HSE06 on r²SCAN geometries run on amorphous InGaZnO₄ with a low mass density of 4.75 g cm⁻³, O atom (bonded to 1 In, 1 Ga and 1 Zn; 2.70 Å from the defect) (the lower in coupling of 2 such) at an O vacancy holding one H (charge -1; as H on metal; the missing O was bonded to 1 In and 2 Ga; nearest metals Ga at 1.6 Å, Ga at 1.8 Å, In at 2.3 Å, Zn at 3.2 Å and Zn at 3.2 Å) (remark: such values missed their lab check; a learned potential made the glass; metals trap two of the electrons, and in HSE06 such forms are almost never as stable as charge +1) finished: C_Q (e²qQ/h) of ¹⁷O = -4.22 MHz